First-principles data

Calculations on Nb_4 on Si(111):CH3, one CH3 per outermost Si atom (lowest-energy structure found, unreacted with the surface) with PBEsol (remark: the same calculation in r2SCAN+rVV10 missed its lab check; rests on an intact structure that is metastable against reacting with the surface) yield a formation energy per metal atom (reference: bulk metal) of 3.47 eV and a fragmentation energy into adsorbed clusters of 2 and 2 atoms of 5.15 eV.

Calculations on Pd_3 on low-temperature (α) cristobalite SiO2(101), 4.9 F·nm⁻² (lowest-energy structure found, unreacted with the surface) with rev-vdW-DF2 (remark: the same calculation in r2SCAN+rVV10 missed its lab check) yield a formation energy per metal atom (reference: bulk metal) of 2.55 eV and an average binding energy per atom of the supported cluster, free-atom reference (positive = bound) of 1.47 eV.

With r2SCAN+rVV10, we obtain for a 6-atom Ru cluster on hydroxylated monoclinic HfO2(-111), with 2.3 terminal OH and 2.3 bridging OH per nm² (lowest form found, unreacted with the surface) (remark: this method missed its lab check; rests on an intact structure that is metastable against reacting with the surface) a formation energy per metal atom (reference: bulk metal) of 2.47 eV, an average binding energy per atom of the supported cluster, free-atom reference (positive = bound) of 4.20 eV, a fragmentation energy into adsorbed clusters of 4 and 2 atoms of 4.00 eV and a fragmentation energy into adsorbed clusters of 3 and 3 atoms of 4.17 eV.

With PBEsol, we obtain for Al_4 on clean rutile TiO2(110) (lowest-energy structure found, unreacted with the surface) (remark: the same calculation in r2SCAN+rVV10 missed its lab check; an atom lies within the surface; the lowest form lies wholly beneath the top layer; depends on the slab's thickness) a formation energy per metal atom (reference: bulk metal) of -0.83 eV, an average binding energy per atom of the supported cluster, free-atom reference (positive = bound) of 4.64 eV and a fragmentation energy into adsorbed clusters of 2 and 2 atoms of -1.61 eV.